DFT (LDA) gives FeTa$_{2}$TeS$_{5}$ (space group Cm, #8) an average DOS within approximately ±0.2 eV of the Fermi level of 0.501 states/eV per atom, a spin polarisation near the Fermi level of -67.05 % and a largest local spin magnetic moment μ$_{spin}$ of 2.160 μB.
DFT-r2SCAN predicts that Ti$_{6}$PtAl$_{2}$ (space group P$\bar{6}$2m, #189) has an average DOS within approximately ±0.2 eV of the Fermi level of 0.889 states/eV per atom.
rMS-RPBEl gives Ta$_{2}$Mn$_{3}$Al (space group P4/mmm, #123) (-3.6% biaxial strain in the (110) plane, other dimensions held) an average DOS within approximately ±0.2 eV of the Fermi level of 0.597 states/eV per atom, a spin polarisation near the Fermi level of -66.27 %, a largest local spin magnetic moment μ$_{spin}$ of 0.904 μB, a strain energy per atom of 65.85 meV/atom and a mean in-plane stress σ$_{∥}$ (positive = tensile) of -21.61 GPa.
DFT-PBEsol gives Co5Ag3 (space group Pmm2) (on the lattice of Co5Pd3) an average DOS within approximately ±0.2 eV of the Fermi level of 1.037 states/eV per atom, a spin polarisation near the Fermi level of -69.55 % and a largest local spin magnetic moment μ$_{spin}$ of 1.662 μB.